With r2SCAN+rVV10, we obtain for the reaction O(surface) + Br2(g) → 2 Br(surface) + 1/2 O2(g) on tetragonal SrTiO3(001) with SrO termination, initially bare, after exchange of 5.0 O/nm², each for 2 Br (1.21 nm² supercell) (remark: not checked against measurements; a rebuilt layer, which a real surface needn't reach) an average ΔE of reaction over the coverage range from zero to the present coverage of -1.06 eV.

With r2SCAN+rVV10, we obtain for the reaction 1/2 Br2(g) → Br(surface) on initially bare Nb(110), after adsorbing 3.3 Br per nm² (0.92 nm² cell) (remark: this method missed its lab check) an average ΔE of reaction over the coverage range from zero to the present coverage of -3.57 eV and a coverage-averaged reaction energy, 1.1 nm⁻² → this coverage of -3.59 eV.